r2SCAN+U gives Cu5O4 in P-1 a largest atomic moment of 0.62 μB, a magnetisation of 0.00 T and a lead of parallel spins over the best other order of -39.9 meV per magnetic atom. r2SCAN gives ZnAl2B2ON4 in P21 a density of 3.65 g/cm³, an energy above competing phases of 99 meV/atom and a cohesive energy of 5.76 eV/atom. HSE06 gives SiF4 in I-43m a theoretical least direct gap of 10.96 eV. r2SCAN+rVV10 predicts that SrSi2-type BaSi2 has a shear modulus of 39 GPa and a Young's modulus of 96 GPa. r2SCAN gives Na3TbHfO5 in P4/nmm a density of 5.65 g/cm³ and an energy above competing phases of 318 meV/atom. r2SCAN+rVV10 gives In2GeSe5 in C2221 a density of 5.11 g/cm³, an energy above competing phases of 20 meV/atom and a cohesive energy of 3.37 eV/atom. r2SCAN gives Ca4O3 in Pmmm a theoretical band gap of 0.00 eV. r2SCAN gives VCr3Ni3 in Pm (spin-unpolarized) a density of 8.17 g/cm³, a cohesive energy of 4.09 eV/atom and a states at Fermi level of 0.853 per eV per atom. HSE06 gives BaSrAlRuO6 in F-43m a theoretical least direct gap of 2.15 eV, a density of 6.35 g/cm³ and an energy above competing phases of 41 meV/atom. r2SCAN gives InNbO3 in Pm-3m a density of 6.44 g/cm³, an energy above competing phases of 208 meV/atom, a cohesive energy of 5.62 eV/atom and a states at Fermi level of 0.29 per eV per atom. r2SCAN predicts that the (0001) face of Fr2CsAu3Bi2 in R-3m has a surface energy of 0.11 J/m2. r2SCAN+rVV10 predicts that Bi2ZrO5 in P1 has a formation energy of -2.21 eV/atom. r2SCAN+rVV10 gives La2NiSnS6 in Pmn21 a formation energy of -1.50 eV/atom. r2SCAN gives Mn2Ir5AlB2 in P4/mbm a net magnetic moment of 0.00 μB/atom. r2SCAN+U predicts that CuNiO2 in Cmcm has a density of 6.61 g/cm³ and an energy above competing phases of 37 meV/atom. the learned potential PET-MAD, at its own relaxed structure and not DFT's predicts that In2RuSe4 in P21/c has a volume in a learned potential, at its own relaxed structure of 23.30 Å³ per atom, a formation energy in a learned potential, at its own relaxed structures of -0.505 eV per atom and an energy above rivals in a learned potential, at its own relaxed structures of 116 meV per atom.